Task: estimate the HSE06 on r2SCAN geometries result for β-Ga2O3 (C2/m) with V on 8.33% of the Ga sites (3.2×10²¹ cm⁻³) (periodic array of neutral dopants, site beside 6 O, at the undoped r2SCAN lattice, no spin-orbit coupling) (remark: not checked against measurements).
Answer: mean energy of the lowest majority-spin V d level in the conduction band above the valence band edge 5.18 eV, onset of the lowest majority-spin V d-derived states in the conduction band above the VBM 5.12 eV, E_top − E_VBM of the lowest majority-spin V d resonance in the conduction band 5.31 eV, fractional occupation of the lowest-energy majority-spin V d level in the CB 0.0 % and V-projected weight of the lowest spin-majority V d state in the conduction band 84 %